First-principles data

Task: estimate the DFT-r2SCAN result for bixbyite-type Tm2S3.
Answer: Tm 5d PDOS per atom integrated over occupied states 1.7, S 3p PDOS per atom integrated over occupied states 4.8 and centre of gravity of the occupied S 3p states with respect to the top of the valence band -1.86 eV

Task: estimate the r2SCAN+rVV10 result for C16H14Cr2O4Se [C2/c].
Answer: O 2p PDOS per atom integrated over occupied states 4.4, centre of gravity of the occupied O 2p states with respect to the top of the valence band -6.48 eV, Se 4p PDOS per atom integrated over occupied states 4.1 and centre of gravity of the occupied Se 4p states with respect to the top of the valence band -2.95 eV

Q: What does r2SCAN+U give for TlBa2LaCu2O7 [Pmm2]?
A: The La 5d PDOS per atom integrated over occupied states is 1.2, the centre of gravity of the occupied La 5d states with respect to the top of the valence band is -2.83 eV, the La 4f PDOS per atom integrated over occupied states is 0.3, the centre of gravity of the occupied La 4f states with respect to the top of the valence band is -1.58 eV, the Cu 3d PDOS per atom integrated over occupied states is 9.2 and the centre of gravity of the occupied Cu 3d states with respect to the top of the valence band is -3.69 eV.

Task: estimate the DFT-r2SCAN result for B2 Ir3 Mg1 [P6/mmm].
Answer: Ir 5d PDOS per atom integrated over occupied states 7.9, occupied Ir 5d band centre relative to E_F -3.67 eV, B 2p PDOS per atom integrated over occupied states 2.6 and occupied B 2p band centre relative to E_F -5.39 eV

Task: estimate the r2SCAN+U result for Bi1 Cr1 O6 Ta1 [Cmm2].
Answer: Ta 5d PDOS per atom integrated over occupied states 2.3, centre of gravity of the occupied Ta 5d states with respect to the top of the valence band -4.92 eV, O 2p PDOS per atom integrated over occupied states 4.9 and centre of gravity of the occupied O 2p states with respect to the top of the valence band -3.76 eV

Task: estimate the r2SCAN+rVV10 result for Cs2 Po1 [Fm-3m].
Answer: Cs 5p PDOS per atom integrated over occupied states 6.0, centre of gravity of the occupied Cs 5p states with respect to the top of the valence band -8.70 eV, Po 6p PDOS per atom integrated over occupied states 5.3 and centre of gravity of the occupied Po 6p states with respect to the top of the valence band -0.28 eV

Task: estimate the DFT-r2SCAN result for La1 P1 Ru2 Si1 [I4mm].
Answer: La 5d PDOS per atom integrated over occupied states 2.1, occupied La 5d band centre relative to E_F -3.02 eV, La 4f PDOS per atom integrated over occupied states 0.2, occupied La 4f band centre relative to E_F -2.19 eV, Ru 4d PDOS per atom integrated over occupied states 7.5 and occupied Ru 4d band centre relative to E_F -2.88 eV

Task: estimate the DFT-r2SCAN result for Fe1 Mn2 N1 Sn1 [P4/mmm].
Answer: Sn 5p PDOS per atom integrated over occupied states 3.3, occupied Sn 5p band centre relative to E_F -3.79 eV, N 2p PDOS per atom integrated over occupied states 4.4 and occupied N 2p band centre relative to E_F -6.05 eV